{"formula": "Cu4SnP10", "sg": "R3m", "case": "P vacancy, site 9b at 0.17 0.83 0.33", "xc": "r²SCAN with HSE06 band edges", "donor level (+/0) above Ev [eV]": 0.86, "donor level (+/0) below Ec [eV]": 0.19, "acceptor level (0/-) above Ev [eV]": 0.99, "acceptor level (0/-) below Ec [eV]": 0.06}
{"formula": "monoclinic HfO2", "sg": "P21/c, #14", "case": "nearest-neighbor H_i–H_i pair", "xc": "r²SCAN", "transition level (2+/0) above Ev [eV]": 2.63, "transition level (0/2-) above Ev [eV]": 3.84}
{"formula": "C40 TaSi2", "sg": "P6222, #180", "case": "Sb at infinite dilution", "xc": "r²SCAN", "remark": "it replaces Si", "enthalpy of solution at saturation [eV]": 1.71, "volume change [Å³ per solute atom]": 9.2}
{"formula": "As2O5", "sg": "P41212", "case": "(100) surface, ending in 2 O over As, from the bulk band edges", "xc": "r²SCAN", "electron affinity [eV]": 7.31}
{"formula": "YScO2(O2)", "sg": "Cm, #8", "case": "F_O, 2a position, fractional coordinates 0.59, 0, 0.76, equilibrated with the crystal's decomposition phases", "xc": "r²SCAN with HSE06 band edges", "defect formation energy ΔHD,q (q = +1, EF = EV) [eV]": -0.46, "defect formation energy ΔHD,q (q = 0, EF = EV) [eV]": 1.37, "defect formation energy ΔHD,q (q = -1, EF = EV) [eV]": 3.35}
{"formula": "Ca2BiFeO6", "sg": "C2/m", "case": "(111) surface, ending in O over O and O", "xc": "r²SCAN+U", "μ_loc (topmost Fe atoms) [μ_B]": 3.12}
{"formula": "Sr3In2O6", "sg": "I4/mmm, #139", "case": "(101) slab, top layer InO, then O, from the bulk band edges", "xc": "r²SCAN", "electron affinity [eV]": 3.03}
{"formula": "ThTe2I2", "sg": "C2/m, #12", "case": "(11-2) slab, top layer TeI, then Th", "xc": "r²SCAN+rVV10", "surface formation energy [J/m²]": 0.23}